At the vdW-DF3-opt2 level, As incorporated on the N sublattice (AsN) (site 4 of 4) in Nb₄W₃C₃N₄ [P3m1] (8.33% As) shows an electronic DOS in a window of about ±0.4 eV centered on the Fermi energy of 0.211 states/eV per atom.
At the r²SCAN level, Y2Ga2S [C2/m] shows an electronic DOS in a window of about ±0.4 eV centered on the Fermi energy of 0.220 states/eV per atom.
At the MGGAC level, 4Hc-TaSe₂ [P6₃mc] shows an electronic DOS in a window of about ±0.4 eV centered on the Fermi energy of 0.631 states/eV per atom.
According to GGA-PBEsol, VMo [Pm3̄m] has an electronic DOS in a window of about ±0.4 eV centered on the Fermi energy of 0.843 states/eV per atom.
At the N12 level, U₄ReOsAl₆ [P3̄m1] shows an electronic DOS in a window of about ±0.4 eV centered on the Fermi energy of 1.535 states/eV per atom, a spin polarisation near the Fermi level of 52.77 % and a max. atomic spin moment ms of 2.228 μ_B.
According to GGA-PBEsol, neutral antisite Ga on the Sb sublattice (GaSb) in Ti₇Nb₃Ga₃Sb₃ [P6̄2m] (32-atom cell) has an electronic DOS in a window of about ±0.4 eV centered on the Fermi energy of 0.861 states/eV per atom.
According to r2SCAN+SOC, NbWMo₂ [F4̄3m] (remark: doubtful) has an electronic DOS in a window of about ±0.4 eV centered on the Fermi energy of 0.474 states/eV per atom.
At the GGA-PBEsol level, neutral antisite Al on the La sublattice (AlLa) in MgLaCoAl₂ [P4/mmm] (30-atom cell) shows an electronic DOS in a window of about ±0.4 eV centered on the Fermi energy of 0.502 states/eV per atom.
At the r²SCAN level, neutral antisite Ge on the In sublattice (GeIn) (site 1 of 3) in ordered BaIn₂Ge₀.₅Sn₁.₅ [P4̄m2] (30-atom cell) shows an electronic DOS in a window of about ±0.4 eV centered on the Fermi energy of 0.346 states/eV per atom.
At the GGA-PBEsol level, WMo9Ge6 [C2] shows an electronic DOS in a window of about ±0.4 eV centered on the Fermi energy of 0.682 states/eV per atom.
At the HSE level, Ge substituting for Si in Sc6PdSi2 [P31m] (1 in 6) (remark: doubtful: the cells may differ in a second way, such as a distortion that only some of them made, so their differences needn't come from the stated change) shows an electronic DOS in a window of about ±0.4 eV centered on the Fermi energy of 0.758 states/eV per atom.
According to LDA, ordered AlAs₀.₂₅P₀.₂₅Sb₀.₅ [P2/m] has an electronic DOS in a window of about ±0.4 eV centered on the Fermi energy of 0.354 states/eV per atom.
At the r2SCAN+SOC level, a neutral Ta vacancy defect (VTa) (next to 4 Ta and 4 Ti) in TiTa₃ [P4/mmm] (32-atom cell) shows an electronic DOS in a window of about ±0.4 eV centered on the Fermi energy of 1.380 states/eV per atom.
According to r2SCAN+rVV10, Ta incorporated on the Co sublattice (TaCo) in Heusler TiCo₂Al [Fm3̄m] (1 in 16) (remark: doubtful) has an electronic DOS in a window of about ±0.4 eV centered on the Fermi energy of 0.347 states/eV per atom, a spin polarisation near the Fermi level of 57.52 %, a M_tot per cell of 10 μ_B and a max. atomic spin moment ms of 1.092 μ_B.
According to r2SCAN-L, P incorporated on the S sublattice (PS) (site 1 of 4) in TaSn₃S₈ [P2/m] (1 in 16) has an electronic DOS in a window of about ±0.4 eV centered on the Fermi energy of 0.334 states/eV per atom.
At the HSE level, neutral antisite Se on the As sublattice (SeAs) in Y₆SiAs₂Se₃ [C2/m] (36-atom cell) shows an electronic DOS in a window of about ±0.4 eV centered on the Fermi energy of 0.260 states/eV per atom.
According to GGA-PBEsol, a neutral Se vacancy defect (VSe) in ordered ScSe₀.₂₅S₀.₇₅ [Cmmm] (32-atom cell) has an electronic DOS in a window of about ±0.4 eV centered on the Fermi energy of 0.493 states/eV per atom.
At the GAM level, Pd7Cu4Ga [P-3m1] shows an electronic DOS in a window of about ±0.4 eV centered on the Fermi energy of 0.512 states/eV per atom.
At the r2SCAN+SOC level, neutral antisite Sc on the Te sublattice (ScTe) (site 2 of 3) in Sc₄SiTe₃ [P2/c] (32-atom cell) shows an electronic DOS in a window of about ±0.4 eV centered on the Fermi energy of 0.572 states/eV per atom.
At the HSE level, Pd₃As [P1] shows an electronic DOS in a window of about ±0.4 eV centered on the Fermi energy of 0.321 states/eV per atom.
According to HISS, Sc₈CAs₃S₃ [R3̄m] has an electronic DOS in a window of about ±0.4 eV centered on the Fermi energy of 0.400 states/eV per atom.
At the GGA-PBEsol level, LaAl [Cmcm] shows an electronic DOS in a window of about ±0.4 eV centered on the Fermi energy of 0.684 states/eV per atom.
According to r²SCAN, Al substituting for Si (next to 2 Nb, 9 Si and 3 W) in Nb2WSi6 [C222] (4.17% Al) has an electronic DOS in a window of about ±0.4 eV centered on the Fermi energy of 0.294 states/eV per atom.
According to r²SCAN, Hg incorporated on the Al sublattice (HgAl) (next to 8 Al and 4 Nb) in ordered TiTa₀.₅Nb₀.₅Al₆ [P4/mmm] (8.33% Hg) has an electronic DOS in a window of about ±0.4 eV centered on the Fermi energy of 0.399 states/eV per atom.
According to AM05, CaAu₈Al₄ [C2/m] has an electronic DOS in a window of about ±0.4 eV centered on the Fermi energy of 0.318 states/eV per atom.
According to r²SCAN, Fe substituting for Mn in Na2MnSnO4 [P2/m] (1 in 4) has an electronic DOS in a window of about ±0.4 eV centered on the Fermi energy of 0.056 states/eV per atom, a spin polarisation near the Fermi level of -48.77 %, a M_tot per cell of 19.02 μ_B and a max. atomic spin moment ms of 4.386 μ_B.
At the GGA-PBEsol level, ordered Hf₀.₅Zr₀.₅V₂ [F4̄3m] shows an electronic DOS in a window of about ±0.4 eV centered on the Fermi energy of 1.859 states/eV per atom.
According to LDA, Zn incorporated on the Al sublattice (ZnAl) in CoAl₂ [P4/mmm] (1 in 16) has an electronic DOS in a window of about ±0.4 eV centered on the Fermi energy of 0.447 states/eV per atom.
According to r2SCAN+SOC, TaVRh₆ [P4/mmm] has an electronic DOS in a window of about ±0.4 eV centered on the Fermi energy of 0.602 states/eV per atom.
At the HSE level, MgTiZn₆ [P4/mmm] (remark: doubtful: it relaxed to a cell whose proportions differ from the given one's by over 8%) shows an electronic DOS in a window of about ±0.4 eV centered on the Fermi energy of 0.341 states/eV per atom.
According to HSE, MgLa₂Pt₃Sn₄ [C222] has an electronic DOS in a window of about ±0.4 eV centered on the Fermi energy of 0.313 states/eV per atom.
According to LDA, Zn incorporated on the Si sublattice (ZnSi) in Mg₂LaSi₂ [P4/mmm] (1 in 16) has an electronic DOS in a window of about ±0.4 eV centered on the Fermi energy of 0.310 states/eV per atom.